Calculated properties

With transition-state theory on HSE06-D3(BJ)//r2SCAN+rVV10, we obtain for the reaction O-AlEt2* + H2O2 → O-AlEt(OOH)* + C2H6 (co-reactant's ligand exchange; following O-H* + AlEt3 → O-AlEt2* + C2H6; the grafted Al is bonded to one O and one OH of the surface) on hydroxylated α-cristobalite SiO$_{2}$(101) (single silanols, 4.9 OH/nm²) (cell area 1.63 nm²) (remark: r2SCAN+rVV10 missed its lab check on barriers) a log10 of the first-order rate constant in s⁻¹ for barrier crossing from the adsorbed state at 300 °C of 6.5 and a log10 of the first-order rate constant in s⁻¹ for barrier crossing from the adsorbed state at 400 °C of 7.4. Calculations on the band of the Hf-O stretch of OH bonded to two Hf (one mode per cell) at the reacting site after the step O-H* + MoO2Cl2 → O-MoO2Cl* + HCl on amorphous HfO2 with 6.7 OH per nm² (1.2 nm² cell) with r2SCAN+rVV10 (remark: such values missed their lab check in r2SCAN+rVV10; one small patch, and a learned potential made the glass; the product may have lower forms; less sure, as it couples to atoms that were held) yield a harm. freq. of 516 cm⁻¹. With rev-vdW-DF2, we obtain for CH3OH adsorbed on Mo(321) precovered with 3.0 (CH3)3CN per nm² (1.67 nm² cell) (remark: this method missed its lab check on clean surfaces; the layer has a lower arrangement that the search missed; the search may have missed a lower arrangement of the layer) an adsorption energy ΔE$_{ads}$ (exothermic negative) of -0.87 eV. With CCSD(T) with measured sublimation enthalpies and rev-vdW-DF2's formation energy of the solid, we obtain for the reaction WCl5(g) + 2 SiCl4(g) + 13/2 H2(g) → WSi2(s) + 13 HCl(g) a reaction enthalpy at 298 K of 4.62 eV.